First-principles data

Ca₂CuRuO₆ (space group C2) by r2SCAN+U → mean Bader basin volume V_Bader of Ca 11.4 Å3, mean Bader basin volume V_Bader of Cu 7.8 Å3, mean Bader basin volume V_Bader of Ru 9.4 Å3, mean Bader basin volume V_Bader of O 11.9 Å3
CaLa₂YRh (space group P4/mmm) by r²SCAN → mean Bader basin volume V_Bader of Ca 24.9 Å3, mean Bader basin volume V_Bader of La 37.4 Å3, mean Bader basin volume V_Bader of Y 38.2 Å3, mean Bader basin volume V_Bader of Rh 39.9 Å3
Sc3SnS6 (space group R-3) by r²SCAN → mean Bader basin volume V_Bader of Sc 10.9 Å3, mean Bader basin volume V_Bader of Sn 17.0 Å3, mean Bader basin volume V_Bader of S 29.0 Å3
Fr₂NbOF₅ (space group I4mm) by r²SCAN → mean Bader basin volume V_Bader of Fr 40.8 Å3, mean Bader basin volume V_Bader of Nb 8.8 Å3, mean Bader basin volume V_Bader of O 18.4 Å3, mean Bader basin volume V_Bader of F 17.0 Å3
ZrRhCu₂ (space group I4̄m2) by r²SCAN → mean Bader basin volume V_Bader of Zr 12.7 Å3, mean Bader basin volume V_Bader of Rh 18.5 Å3, mean Bader basin volume V_Bader of Cu 13.5 Å3
MgInBr₃ (space group Pnma) by r2SCAN+rVV10 → mean Bader basin volume V_Bader of Mg 5.9 Å3, mean Bader basin volume V_Bader of In 29.0 Å3, mean Bader basin volume V_Bader of Br 35.3 Å3
C₁₄H₈BrFe₂NO₆S₂ (space group P1̄) by r2SCAN+rVV10 → mean Bader basin volume V_Bader of Br 36.1 Å3
CaAsS₃ (space group P2₁/c) by r²SCAN → mean Bader basin volume V_Bader of Ca 14.3 Å3, mean Bader basin volume V_Bader of As 14.8 Å3, mean Bader basin volume V_Bader of S 29.5 Å3
NiPdSi2 (space group P21/m) by r²SCAN → mean Bader basin volume V_Bader of Ni 12.2 Å3, mean Bader basin volume V_Bader of Pd 16.7 Å3, mean Bader basin volume V_Bader of Si 12.3 Å3
Ca₂YPt₄Ge₃ (space group P4̄m2) by r²SCAN → mean Bader basin volume V_Bader of Ca 13.9 Å3, mean Bader basin volume V_Bader of Y 14.9 Å3, mean Bader basin volume V_Bader of Pt 26.1 Å3, mean Bader basin volume V_Bader of Ge 18.1 Å3
NdNi2Ge2 (space group I4/mmm) by r²SCAN → mean Bader basin volume V_Bader of Nd 19.0 Å3, mean Bader basin volume V_Bader of Ni 13.9 Å3, mean Bader basin volume V_Bader of Ge 18.2 Å3
CsSrUBr6 (space group P-31c) by r2SCAN+U → mean Bader basin volume V_Bader of Cs 41.5 Å3, mean Bader basin volume V_Bader of Sr 19.8 Å3, mean Bader basin volume V_Bader of U 23.1 Å3, mean Bader basin volume V_Bader of Br 45.3 Å3
Ca₄SnS₅ (space group I4/mmm) by r²SCAN → mean Bader basin volume V_Bader of Ca 13.4 Å3, mean Bader basin volume V_Bader of Sn 21.7 Å3, mean Bader basin volume V_Bader of S 31.9 Å3
Sc2Cu2Ag (space group P4/mbm) by r²SCAN → mean Bader basin volume V_Bader of Sc 11.4 Å3, mean Bader basin volume V_Bader of Cu 19.5 Å3, mean Bader basin volume V_Bader of Ag 24.1 Å3
CdSiAsP (space group Cc) by r²SCAN → mean Bader basin volume V_Bader of Cd 21.6 Å3, mean Bader basin volume V_Bader of Si 11.1 Å3, mean Bader basin volume V_Bader of As 29.4 Å3, mean Bader basin volume V_Bader of P 28.1 Å3
La₆CoIrPt₂ (space group R3) by r²SCAN → mean Bader basin volume V_Bader of La 27.9 Å3, mean Bader basin volume V_Bader of Co 28.3 Å3, mean Bader basin volume V_Bader of Ir 35.3 Å3, mean Bader basin volume V_Bader of Pt 37.1 Å3
Y₂PdGa₁₂ (space group P4/nbm) by r²SCAN → mean Bader basin volume V_Bader of Y 17.0 Å3, mean Bader basin volume V_Bader of Pd 19.4 Å3, mean Bader basin volume V_Bader of Ga 18.7 Å3
K₂FePuO₆ (space group Fm3̄m) by r2SCAN+U → mean Bader basin volume V_Bader of K 16.0 Å3, mean Bader basin volume V_Bader of Fe 7.6 Å3, mean Bader basin volume V_Bader of Pu 12.9 Å3, mean Bader basin volume V_Bader of O 13.1 Å3
B19 TiAu (space group Pmma) by r²SCAN → mean Bader basin volume V_Bader of Ti 11.0 Å3, mean Bader basin volume V_Bader of Au 22.7 Å3
Sm₃ReO₈ (space group P2₁/c) by r²SCAN → mean Bader basin volume V_Bader of Sm 14.8 Å3, mean Bader basin volume V_Bader of Re 8.5 Å3, mean Bader basin volume V_Bader of O 12.6 Å3
PdPtB (space group Fdd2) by r²SCAN → mean Bader basin volume V_Bader of Pd 15.2 Å3, mean Bader basin volume V_Bader of Pt 16.5 Å3, mean Bader basin volume V_Bader of B 6.4 Å3
ScPtCuSn (space group F4̄3m) by r²SCAN → mean Bader basin volume V_Bader of Sc 10.4 Å3, mean Bader basin volume V_Bader of Pt 23.7 Å3, mean Bader basin volume V_Bader of Cu 14.8 Å3, mean Bader basin volume V_Bader of Sn 19.0 Å3
Nb12Zn3Al (space group Pmmm) by r²SCAN → mean Bader basin volume V_Bader of Nb 17.6 Å3, mean Bader basin volume V_Bader of Zn 16.2 Å3, mean Bader basin volume V_Bader of Al 15.0 Å3
Rb2KZnF6 (space group I4/m) by r²SCAN → mean Bader basin volume V_Bader of Rb 26.1 Å3, mean Bader basin volume V_Bader of K 17.3 Å3, mean Bader basin volume V_Bader of Zn 7.3 Å3, mean Bader basin volume V_Bader of F 15.7 Å3